{"compound": "anion-substituted WZ Al₀.₆₇Sc₀.₃₃N ([P] = 8.33% of anions)", "system": "zero external stress, single Al₃₂Sc₁₆P₄N₄₄ SQS cell, concerted ferroelectric switching via layered hexagonal geometry", "method": "r2SCAN+rVV10", "remark": "this method missed its lab check; real films switch at far lower fields", "intrinsic coercive field for forward switching, from the steepest slope of the energy path [MV/cm]": 22.7, "ideal coercive field from the steepest point of the switching energy profile, backward [MV/cm]": 22.3}
{"compound": "yttrium-doped Hf₀.₅Zr₀.₅O₂ in the polar Pca2_1 phase, Y on 6.25% of cation sites with compensating V_O on 1.56% of O sites", "system": "ε = -1% (biaxial), (001) film, Hf₁₅Zr₁₅Y₂O₆₃ SQS supercell, uniform P reversal, oxygen moving across the cation planes via a Pbcm structure", "method": "DFT-LDA", "remark": "the same calculation in r2SCAN+rVV10 missed its lab check; real films switch at far lower fields", "intrinsic coercive field for forward switching, from the steepest slope of the energy path [MV/cm]": 19.2, "ideal coercive field from the steepest point of the switching energy profile, backward [MV/cm]": 18.4}
{"compound": "noncentrosymmetric orthorhombic Pca2₁ polymorph of ZrO₂", "system": "(111) film at +3% in-plane biaxial strain, single-domain switching via the tetragonal structure", "method": "DFT-LDA", "remark": "the same calculation in r2SCAN+rVV10 missed its lab check; the tetragonal structure is no minimum here, so the path may pass by others; real films switch at far lower fields", "intrinsic coercive field for forward switching, from the steepest slope of the energy path [MV/cm]": 5.2, "ideal coercive field from the steepest point of the switching energy profile, backward [MV/cm]": 5.2}
{"compound": "calcium-doped ZrO₂ in the polar Pca2_1 phase, Ca on 3.12% of cation sites with compensating V_O on 1.56% of O sites", "system": "(001) film, +2% biaxial strain, Zr₃₁CaO₆₃ SQS cell, homogeneous polarization switching with polar and spacer layers interchanged", "method": "DFT-LDA", "remark": "the same calculation in r2SCAN+rVV10 missed its lab check; real films switch at far lower fields", "intrinsic coercive field for forward switching, from the steepest slope of the energy path [MV/cm]": 20.9, "ideal coercive field from the steepest point of the switching energy profile, backward [MV/cm]": 14.8}
{"compound": "scandium-doped Hf₀.₅Zr₀.₅O₂ in the polar Pca2_1 phase, Sc on 6.25% of cation sites with compensating V_O on 1.56% of O sites", "system": "ε = -3% (biaxial), (001) film, Hf₁₅Zr₁₅Sc₂O₆₃ SQS supercell, uniform P reversal, oxygen moving across the cation planes via a Pbcm structure", "method": "DFT (PBEsol)", "remark": "the same calculation in r2SCAN+rVV10 missed its lab check; real films switch at far lower fields", "intrinsic coercive field for forward switching, from the steepest slope of the energy path [MV/cm]": 19.3, "ideal coercive field from the steepest point of the switching energy profile, backward [MV/cm]": 18.7}
{"compound": "AlN in the wurtzite structure", "system": "stress-free, uniform polarization reversal through the layered hexagonal structure", "method": "r2SCAN meta-GGA", "remark": "the same calculation in r2SCAN+rVV10 missed its lab check; real films switch at far lower fields", "intrinsic coercive field for forward switching, from the steepest slope of the energy path [MV/cm]": 32.8, "ideal coercive field from the steepest point of the switching energy profile, backward [MV/cm]": 32.8}
{"compound": "wurtzite AlN doped with 41.7% Lu on the cation sites", "system": "zero external stress, single Al₂₈Lu₂₀N₄₈ SQS cell, concerted ferroelectric switching via layered hexagonal geometry", "method": "DFT (PBEsol)", "remark": "the same calculation in r2SCAN+rVV10 missed its lab check; real films switch at far lower fields", "intrinsic coercive field for forward switching, from the steepest slope of the energy path [MV/cm]": 12.0, "ideal coercive field from the steepest point of the switching energy profile, backward [MV/cm]": 13.2}
{"compound": "wurtzite AlN with In on 33.3% of the cation sites", "system": "(0001) film at +1% biaxial strain, one quasi-random Al32In16N48 cell, uniform polarization reversal through the layered hexagonal structure", "method": "DFT (PBEsol)", "remark": "the same calculation in r2SCAN+rVV10 missed its lab check; real films switch at far lower fields", "intrinsic coercive field for forward switching, from the steepest slope of the energy path [MV/cm]": 34.3, "ideal coercive field from the steepest point of the switching energy profile, backward [MV/cm]": 34.7}
{"compound": "polar orthorhombic (Pca21) Hf0.5Zr0.5O2 with Sc on 6.25% of the cation sites and F on 3.12% of the anion sites", "system": "stress-free, one quasi-random Hf15Zr15Sc2O62F2 cell, uniform polarization reversal through the tetragonal structure", "method": "DFT (PBEsol)", "remark": "the same calculation in r2SCAN+rVV10 missed its lab check; real films switch at far lower fields", "intrinsic coercive field for forward switching, from the steepest slope of the energy path [MV/cm]": 14.4, "ideal coercive field from the steepest point of the switching energy profile, backward [MV/cm]": 13.3}
{"compound": "polar orthorhombic (Pca21) HfO2 with Sc on 12.5% of the cation sites and F on 6.25% of the anion sites", "system": "stress-free, one quasi-random Hf28Sc4O60F4 cell, uniform polarization reversal with the polar and spacer layers swapping roles", "method": "r2SCAN meta-GGA", "remark": "the same calculation in r2SCAN+rVV10 missed its lab check; another path to the same state is lower; real films switch at far lower fields", "intrinsic coercive field for forward switching, from the steepest slope of the energy path [MV/cm]": 19.1, "ideal coercive field from the steepest point of the switching energy profile, backward [MV/cm]": 15.1}
{"compound": "samarium-doped HfO₂ in the polar Pca2_1 phase, Sm on 12.5% of cation sites with compensating V_O on 3.12% of O sites", "system": "zero stress, one Hf₂₈Sm₄O₆₂ SQS supercell, coherent switching, oxygen moving across the cation planes, Pbcm pathway", "method": "r2SCAN+rVV10", "remark": "this method missed its lab check; real films switch at far lower fields", "intrinsic coercive field for forward switching, from the steepest slope of the energy path [MV/cm]": 21.1, "ideal coercive field from the steepest point of the switching energy profile, backward [MV/cm]": 32.6}
{"compound": "gallium-doped Hf₀.₅Zr₀.₅O₂ in the polar Pca2_1 phase, Ga on 6.25% of cation sites with compensating V_O on 1.56% of O sites", "system": "ε = -2% (biaxial), (001) film, Hf₁₅Zr₁₅Ga₂O₆₃ SQS supercell, uniform P reversal, oxygen moving across the cation planes via a Pbcm structure", "method": "DFT (PBEsol)", "remark": "the same calculation in r2SCAN+rVV10 missed its lab check; real films switch at far lower fields", "intrinsic coercive field for forward switching, from the steepest slope of the energy path [MV/cm]": 14.8, "ideal coercive field from the steepest point of the switching energy profile, backward [MV/cm]": 13.7}